formula, symmetry, system, functional, remark, result
CF3C(O)CHC(CF)O* → CF2C(O)CHC(CF)O* + F* on Al/Cu-terminated η2-CuAl(001) (axes b < c < a), -, -, RPBE//rev-vdW-DF2, not checked against measurements, reaction energy (each species adsorbed separately) -1.03 eV
non-crystalline In–Ga–Zn oxide with [In]:[Ga]:[Zn] = 2:1:1, -, "O atom (bonded to 3 In and 1 Ga; 3.37 Å from the defect) at an O vacancy with one H 2.3 Å away (charge -1; as H on metal; the missing O was bonded to 1 In, 1 Ga and 1 Zn; the metals nearest to the vacant site are Ga at 1.6 Å, In at 1.8 Å, Zn at 2.6 Å, Zn at 2.9 Å and Ga at 3.4 Å)", r2SCAN meta-GGA, "not checked against measurements; a learned potential made the glass; metals trap two of the electrons, and in HSE06 such forms are almost never as stable as charge +1; without the cell's charged background, about 0.2 eV higher per unit of positive charge; with the core hole its sign may differ", initial-state O 1s binding-energy shift (relative to its element's mean in the defect-free film) -0.13 eV; initial-state O 1s binding-energy shift (relative to the same atom without the defect) -0.18 eV
(-111) HfF4, -, "reaction Hf* + F* + Hacac(g) → Hf(acac)* + HF(g) at a top Hf atom (originally bonded to 6 F), in-plane supercell area: 1.78 nm2", r2SCAN+rVV10, not checked against measurements, reaction energy of the ligand's uptake -0.87 eV
"V_O–Cl pair near the Al2O3/In0.5Ga0.5As(001) heterointerface, cation-terminated substrate", -, "0.1 Å from interface 1 into the In0.5Ga0.5As, whose upper (001) face is cation-terminated and abuts Al2O3", TASK, one site in one model; includes a wider rearrangement of the stack; its depth differs with its charge; the same calculation in HSE06 missed its lab check, transition level above valence band of In0.5Ga0.5As (+1/-1) 0.27 eV
gaseous SnBr3I, -, name: tribromoiodotin, binary-encounter-Bethe (BEB) theory on G0W0 levels//ωB97X-D3(BJ), not checked against measurements, total electron-impact ionization cross section at 100 eV 19.5 Å²; total electron-impact ionization cross section at 200 eV 14.3 Å²; total electron-impact ionization cross section at 500 eV 7.87 Å²; total electron-impact ionization cross section at 1000 eV 4.64 Å²
reaction Ti(CH3C(CH3)O)* → Ti* + CH3C(CH3)O* on Si/Ti-terminated C54-TiSi2(131) (axes a < b < c), -, -, harmonic transition-state theory on rev-vdW-DF2, this method missed its lab check on barriers, "log10 of the forward rate constant in s⁻¹ (200 °C) -1.5; log10 of the forward rate constant in s⁻¹ (300 °C) 1.0; log10 of the forward rate constant in s⁻¹ (400 °C) 2.7; log10 of the backward rate constant in s⁻¹ (300 °C, per site at unit coverages) 7.6"
reaction Al(CH3)3* → Al(CH3)2* + CH3* on Al-terminated γ-TiAl(110) precovered with 4.4 N(CH3)2 per nm², -, periodic surface cell of 1.37 square nanometres, RPBE//rev-vdW-DF2, "the layer rearranges into a higher form than its reference, and a lower one may exist; the saddle has no imaginary mode on a rigid slab", reverse activation barrier from the separately adsorbed products 1.35 eV
metal-ferroelectric-metal stack of (111)-oriented Pca2_1 Hf0.5Zr0.5O2 and Pt(111) electrodes at zero bias, -, "6 cation planes thick, ordered alloy, fcc Pt strained to fit the film, abrupt single-domain model, polarization counted from cubic fluorite, with W in place of all the outermost cations and 1 O added for each outermost cation at its top interface, at the bottom electrode", RPBE on r2SCAN+rVV10 geometries, the same calculation in r2SCAN+rVV10 missed its lab check; an electrode reconstructed; sensitive to spin; includes any change in the interface's bonding, change in the electron barrier on polarization switching (pointing away from the electrode minus toward it) -0.04 eV
non-crystalline In–Ga–Zn oxide with [In]:[Ga]:[Zn] = 2:1:3, -, "Zn atom (neighbours O at 1.94, 1.98 and 2.01 Å; H at 1.67 Å; nearest metal Zn at 2.79 Å; 1.67 Å from the defect) at an O vacancy holding one H (charge +1; as H on metal; the missing O was bonded to 1 In and 2 Zn; nearest metals Zn at 1.8 Å, In at 2.0 Å, Zn at 2.6 Å, Zn at 3.4 Å and Zn at 3.4 Å)", LAK ΔSCF on r2SCAN geometries, "not checked against measurements; a learned potential made the glass; without the cell's charged background, about 0.2 eV higher per unit of positive charge", core-level Zn 2p binding-energy shift (relative to its element's mean in the defect-free film) 0.48 eV
wurtzite GaN(0001) thin-film capacitor with its top and bottom Rh(111) electrodes shorted together, -, "tFE = 8 cation layers, Rh (FCC) strained to match the FE, single domain, abrupt metal/FE interfaces", PBEsol in Quantum ESPRESSO on r2SCAN+rVV10 geometries, not checked against measurements, out-of-plane electric field in the film (negative if it opposes the polarization) 0.9 MV/cm
a single Nb adatom on Cu(100), -, -, RPBE, the same calculation in r2SCAN+rVV10 missed its lab check on metal adatoms, adsorption energy from the free atom (negative if bound) -3.222 eV
"hydroxylated wurtzite ZnO(0001), with 5.6 bridging OH per nm²", -, "Cl atom (in Cl5Si2; bonded to Si; one of 5 alike) of reacted Si2Cl6 (split into Cl5Si2 (on O) and Cl (on Zn)), coverage 0.92 per nm²", r2SCAN on r2SCAN+rVV10 geometries, the slab has an unscreened polarization field; other products may be lower, "Bader charge of Cl (ground state) -0.73 e; Bader charge of Cl (with the core hole, counting its charge) 0.03 e; adsorbate's gain of Bader electrons with the core hole (which overstates the charge transfer) 0.16; range of the initial-state Cl 2p3/2 shifts over the like atoms (highest less lowest) 0.62 eV"
beta-Si3N4, "P6_3/m, hexagonal", "Nb_Si, charge -1, spin 1, about Cs symmetry, nucleus: Si with 4 N at 1.69 to 1.75 Å, 3.34 Å from the atom with the most spin, mean of 2 alike", DD-PBE0 on HSE06 geometries, -, net spin on the atom (in its Voronoi cell) 0.010 electrons
the aqueous cleavage of the Si-N bond of Si(NHSiH3)(NH2)2-NH2 (a cluster model of silicon nitride) by acid hydrolysis with H3O⁺, -, "3 further explicit waters, etchant at 1 mol/L, associative path", r2SCAN-D4/SMD//B3LYP-D4, this method missed its lab check; ωB97M-V's Si-N barriers are far below those from measured etch rates, "Gibbs energy barrier at 25 °C (largest rise from the reactants or any minimum reached first, even off the path) 28.9 kJ/mol"
tetragonal IrO2, "P4_2/mnm, tetragonal", "bound Cl–vacancy pair, with the vacancy on the O site,, Cl coordination: 3 Ir + 5 O", r2SCAN meta-GGA, -, Bader charge of Cl -0.27 e; Bader volume of Cl 14.7 Å³
non-crystalline In–Ga–Zn oxide with [In]:[Ga]:[Zn] = 1:1:4, -, "In atom (bonded to 5 O; to 6 O without the defect; 3.07 Å from the defect) at an O vacancy (charge 0; the missing O was bonded to 2 In and 2 Zn; nearest metals In at 1.5 Å, Zn at 1.8 Å, Zn at 2.2 Å, Ga at 3.0 Å and In at 3.1 Å)", HSE06 on r2SCAN geometries, "such values missed their lab check, which had only other elements; a learned potential made the glass", quadrupole coupling C_Q of ¹¹⁵In 235 MHz
vacant O site near the junction of GeO2 with the (001) surface of Ge, -, "depth 0.4 Å in a-GeO2 from interface 1, site with 2 Ge bonds, Fermi level at the Ge valence-band maximum, referenced to O2 molecules", HISS, one site in one model; not checked against measurements, formation energy (charge +1) 3.83 eV; formation energy (charge 0) 3.63 eV; formation energy (charge -1) 5.02 eV; formation energy (charge -2) 5.72 eV
ferroelectric orthorhombic ZrO2 (space group Pca21) with 3.12% of the anion sites occupied by Se, -, "stress-free Zr32O62Se2 cell, monodomain, 1 = long axis, 3 = polarization direction with fluorite as the nonpolar reference", HSE06 hybrid DFT, not checked against measurements, elastic constant C44 60 GPa; elastic constant C55 79 GPa; elastic constant C66 116 GPa
a single Hf adatom on Rh(110), -, -, r2SCAN+rVV10, "this method missed its lab check on metal adatoms; the adatom is metastable, as it's lower once it enters or rearranges the surface; the slab's magnetism may be an artefact", adsorption energy from the free atom (negative if bound) -8.383 eV
"Ta(CH3)3Cl2* → Ta(CH3)2Cl2* + CH3* on Ta-precovered, Si-terminated TaSi2(10-12) (17.7 Ta/nm²)", -, periodic surface cell of 1.53 square nanometres, rev-vdW-DF2, this method missed its lab check on clean surfaces' barriers; the surface itself rearranges; it may split as it lands; the layer has a lower arrangement that the search missed; the saddle is mainly another motion than the bond's breaking, activation barrier from the adsorbed reactant 0.42 eV
diamond cubic Si, Fd-3m, "As on Si's site next to As on Si's site, net spin 0 μB at charge +2 and 1 μB at charge +1", HISS, the pair isn't bound at some charges; this method missed its lab check, transition level above valence band (+2/+1) 0.75 eV; transition level below conduction band (+2/+1) 0.67 eV
paraguanajuatite (Bi2Se3), -, Fe_i, r2SCAN+rVV10, -, Bader charge of the Fe atom (defect charge +3) 1.06 e; Bader charge of the Fe atom (defect charge +2) 1.01 e
tetragonal CuAl2, "I4/mcm, tetragonal", "random distribution of Ir on the Cu sublattice, Cu-site fraction 9%, overall site fraction 2.9/100", LDA on PBEsol geometries, -, density of states at the Fermi level 0.34 states/(eV atom)
"loss of one H atom from adsorbed SiH(CH3)3 to the Mo(110) surface, leaving Si(CH3)3* and H*, at a silicon precoverage of 10.7 atoms per nm²", -, periodic surface cell of 1.12 square nanometres, optB88-vdW//rev-vdW-DF2, the same calculation in rev-vdW-DF2 missed its lab check on clean surfaces' barriers, activation barrier from the adsorbed reactant 0.27 eV; energy of the transition state relative to the gas-phase reactant -0.30 eV
one Sb atom on free-standing monolayer 1H-MoTe2 with one Mo vacancy, -, -, rev-vdW-DF2 on r2SCAN+rVV10 geometries, the same calculation in r2SCAN+rVV10 missed its lab check, "binding energy (at its deepest site, against the free atom, positive if bound) 3.30 eV; energy relative to the free atom (at the transition state for passing through) -1.21 eV; energy relative to an adatom on the pristine sheet (at its deepest site) -2.72 eV; energy relative to an adatom on the pristine sheet (at the transition state for passing through) -0.63 eV"
non-crystalline In–Ga–Zn oxide with [In]:[Ga]:[Zn] = 2:3:1, -, "O atom (bonded to 2 In and 2 Zn; 3.74 Å from the defect) at an O vacancy with one H 2.5 Å away (charge -1; as H on metal; the missing O was bonded to 2 In, 1 Ga and 1 Zn; the metals nearest to the vacant site are In at 1.6 Å, Ga at 1.7 Å, Zn at 2.3 Å, In at 2.6 Å and In at 3.5 Å)", r2SCAN meta-GGA, "such values missed their lab check; a learned potential made the glass; metals trap two of the electrons, and in HSE06 such forms are almost never as stable as charge +1", quadrupole coupling C_Q of ¹⁷O -1.94 MHz; field-gradient asymmetry η 0.17
"initially bare NbN(100), after replacing 2.6 N per nm² by 3 F each", -, "reaction N(surface) + 3/2 F2(g) → 3 F(surface) + 1/2 N2(g), in-plane supercell area: 0.78 nm2", RPBE//r2SCAN+rVV10, not checked against measurements, mean reaction energy (from zero up to this coverage) -10.26 eV
Si on Ga's site with added H near the interface of pseudomorphic Al0.25Ga0.75N on GaN(0001), -, "4.2 Å into the Al0.25Ga0.75N from interface 1, the Ga face, (0001), of GaN against Al0.25Ga0.75N", HSE06 hybrid DFT, one site in one model; one charge is only metastable; the passivant doesn't stay bonded at the defect; its depth differs with its charge; this method missed its lab check, transition level above valence band of GaN (+2/+1) 3.52 eV
a single Ru adatom on Pt(111) with a quarter monolayer of N, -, -, RPBE, "the same calculation in r2SCAN+rVV10 missed its lab check on metal adatoms; the adatom is metastable, as it's lower once it enters or rearranges the surface; the added element's arrangement is assumed", adsorption energy from the free atom (negative if bound) -4.392 eV
InAlP2 (P-4m2) doped with silicon to 6.8×10²⁰ cm⁻³ (6.25% of the aluminum sites), -, "ordered alloy, periodic dopants in charge state q = 0, undoped lattice parameters from r2SCAN, w/o SOC", HSE06 on r2SCAN geometries, not checked against measurements, shift of the valence band edge on doping (aligned at the host's cores) -0.028 eV; spectral weight kept by the valence band edge 99 %; share of the valence band edge on Si 0.4 %; shift of the conduction band edge on doping (aligned at the host's cores) -0.062 eV; spectral weight kept by the conduction band edge 98 %; share of the conduction band edge on Si 2.8 %
non-crystalline In–Ga–Zn oxide with [In]:[Ga]:[Zn] = 1:4:1, -, "O atom (neighbours Ga at 1.86 Å (which has 4 O), Ga at 1.90 Å (4 O), Ga at 2.03 Å (5 O); 2.52 Å from the defect) at an O vacancy (charge +2; the missing O was bonded to 1 In and 2 Ga; nearest metals Ga at 2.6 Å, In at 2.6 Å, Ga at 2.8 Å, Ga at 3.0 Å and Ga at 3.2 Å)", r2SCAN with half a core hole, such values missed their lab check; a learned potential made the glass, shift of the onset of the O K-edge absorption (relative to the same atom without the defect) 0.32 eV; shift of the centroid of the O K-edge absorption (relative to the same atom without the defect) -0.20 eV
monoclinic HfO2, -, "(Nb_Hf–N_i) defect complex, charge +1, spin 1/2, about C1 symmetry, nucleus: Nb with 7 O at 1.98 to 2.29 Å and 1 N at 2.09 Å, part of the defect, 2.09 Å from the atom with the most spin", DD-PBE0 on HSE06 geometries, transition-metal guests' couplings missed their lab check; this charge is never the stable one, isotropic ⁹³Nb hyperfine coupling a -25.5 MHz; axial ⁹³Nb hyperfine coupling b (A∥ = a + 2b) 2.35 MHz